{"compound": "trigonal ordered GaTe0.25Se0.5S0.25", "space_group": "P3m1", "system": "-4.5% biaxial strain in the (0001) plane, other dimensions held", "method": "PET-MAD-S 1.6+D3(BJ) (machine-learned potential)", "lowest optical phonon at the zone centre (negative if imaginary) [cm⁻¹]": 24.32}
{"compound": "trigonal ordered Hg0.5Zn0.5S", "space_group": "P3m1", "system": "at 3 GPa", "method": "Stillinger-Weber (force field)", "lowest optical phonon at the zone centre (negative if imaginary) [cm⁻¹]": 83.00}
{"compound": "beta-tin", "method": "GFN1-xTB (tight binding)", "lowest optical phonon at the zone centre (negative if imaginary) [cm⁻¹]": -55.59}
{"compound": "orthorhombic Ag6InBi", "space_group": "Pmm2", "method": "PET-MAD-S 1.6 (machine-learned potential)", "lowest optical phonon at the zone centre (negative if imaginary) [cm⁻¹]": 50.45}